r2SCAN+rVV10 with HSE06 band edges predicts that a hexagonal V2AlC(0001)/monoclinic Ga4GeO8(20-1) stack (remark: this method failed a lab check: a barrier's change between two metals on one substrate) has an n-SBH of 0.48 eV and a p-SBH of 3.77 eV.

r2SCAN+rVV10 gives rhombohedral PtTe(0001) on top of rhombohedral AlF3(0001) a shortest interatomic distance across the interface of 3.11 Å and an interface dipole Δ of -0.13 eV.

r2SCAN with HSE06 band edges predicts that Si(100) with a ZrSi overlayer, with Ir segregated at the interface (remark: this method failed its lab check) has an n-SBH of 0.42 eV and a p-SBH of 0.70 eV.

r2SCAN with HSE06 band edges gives TiNi on InAlAs2(110) (remark: this method failed its lab check) an n-SBH of 0.36 eV and a p-SBH of 1.00 eV.

r2SCAN+rVV10 gives monoclinic CuAl(001) on top of orthorhombic CaSnO3(010) (remark: this method failed a lab check: work of separation) a work of separation W_sep of 2.25 J m-2.

r2SCAN+rVV10 predicts that TiAl(101) on Al-ended AlB2(0001) (aluminium diboride structure) (remark: this method failed its lab check) has a work of separation W_sep of 3.01 J m-2, an adhesion energy W_ad (capped at twice the metal's surface energy) of 3.01 J m-2 and a Young–Dupré contact angle of 62 °.

r2SCAN+rVV10 gives cubic ZnS(110) on top of tetragonal CdZnTe2(100) [zincblende (110)] a work of separation W_sep of 0.21 J m-2, a shortest interatomic distance across the interface of 2.72 Å and an interface dipole Δ of 0.21 eV.

r2SCAN+rVV10 gives orthorhombic YScO3(110) on top of hexagonal BeO(0001)A a work of separation W_sep of 2.06 J m-2, a shortest interatomic distance across the interface of 1.62 Å and an interface dipole Δ of -1.06 eV.